Q: What does r2SCAN meta-GGA give for a neutral missing Nb atom (v_{Nb}) (next to 4 C and 2 N) in CNNbZr (Pmm2, No. 25) (32 atoms per supercell)?
A: The mean radial shift ⟨Δr⟩ of the defect's first neighbours (negative if inward) is 0.048 Å and the maximum displacement of a host atom from its unrelaxed position is 0.101 Å.

Q: What does rVV10 give for a neutral missing Te atom (v_{Te}) (site 1 of 3) in Ga2In2SeTe3 (P3m1, No. 156) (32 atoms per supercell)?
A: The mean radial shift ⟨Δr⟩ of the defect's first neighbours (negative if inward) is -0.336 Å and the maximum displacement of a host atom from its unrelaxed position is 0.357 Å.

Task: estimate the r2SCAN meta-GGA result for neutral Ge on the Sn site (Ge_{Sn}) in tin germanide (SnGe3) (R-3m, No. 166) (32 atoms per supercell).
Answer: mean radial shift ⟨Δr⟩ of the defect's first neighbours (negative if inward) -0.113 Å and maximum displacement of a host atom from its unrelaxed position 0.138 Å

Q: What does r2SCAN meta-GGA give for a neutral missing Ga atom (v_{Ga}) (site 1 of 4) in AlGa4PSb4 (Imm2, No. 44) (30 atoms per supercell)?
A: The mean radial shift ⟨Δr⟩ of the defect's first neighbours (negative if inward) is -0.281 Å and the maximum displacement of a host atom from its unrelaxed position is 0.295 Å.

Q: What does r2SCAN meta-GGA give for neutral Sr on the Li site (Sr_{Li}) in lithium strontium niobium oxide (Li3SrNb4O12) (Im-3, No. 204) (40 atoms per supercell)?
A: The mean radial shift ⟨Δr⟩ of the defect's first neighbours (negative if inward) is 0.220 Å and the maximum displacement of a host atom from its unrelaxed position is 0.222 Å.

Task: estimate the r2SCAN meta-GGA result for a neutral missing Zr atom (v_{Zr}) (14-fold site) in zirconium oxide (Zr4O) (R-3, No. 148) (30 atoms per supercell).
Answer: mean radial shift ⟨Δr⟩ of the defect's first neighbours (negative if inward) 0.141 Å and maximum displacement of a host atom from its unrelaxed position 0.161 Å

Q: What does r2SCAN meta-GGA give for a neutral missing Ge atom (v_{Ge}) in Ag2BaGeS4 (I222, No. 23) (32 atoms per supercell)?
A: The mean radial shift ⟨Δr⟩ of the defect's first neighbours (negative if inward) is -0.024 Å and the maximum displacement of a host atom from its unrelaxed position is 2.335 Å.

Q: What does r2SCAN meta-GGA give for a neutral missing Ga atom (v_{Ga}) (next to 2 As and 2 P) in AsGa2In5P6 (P1, No. 1) (28 atoms per supercell)?
A: The mean radial shift ⟨Δr⟩ of the defect's first neighbours (negative if inward) is -0.341 Å and the maximum displacement of a host atom from its unrelaxed position is 1.240 Å.

Task: estimate the r2SCAN meta-GGA result for a neutral missing P atom (v_{P}) (next to 2 Al and 2 Ga) in Al3As6Ga5P2 (Pm, No. 6) (32 atoms per supercell).
Answer: mean radial shift ⟨Δr⟩ of the defect's first neighbours (negative if inward) -0.118 Å and maximum displacement of a host atom from its unrelaxed position 0.404 Å

Task: estimate the r2SCAN meta-GGA result for a neutral Mg vacancy in MgY2GeO6 (R-3) (40-atom cell).
Answer: mean radial shift ⟨Δr⟩ of the defect's first neighbours (negative if inward) 0.080 Å and maximum displacement of a host atom from its unrelaxed position 0.302 Å

Q: What does r2SCAN meta-GGA give for neutral Pd on the Zn site (Pd_{Zn}) in intermetallic Sr2PdZn (R3m, No. 160) (28 atoms per supercell)?
A: The mean radial shift ⟨Δr⟩ of the defect's first neighbours (negative if inward) is 0.138 Å and the maximum displacement of a host atom from its unrelaxed position is 0.138 Å.

Task: estimate the GGA-PBEsol result for a neutral missing Au atom (v_{Au}) (next to 1 Ag and 6 Ba) in intermetallic Ba6PdAu2Ag (R3, No. 146) (30 atoms per supercell).
Answer: mean radial shift ⟨Δr⟩ of the defect's first neighbours (negative if inward) 0.078 Å and maximum displacement of a host atom from its unrelaxed position 0.360 Å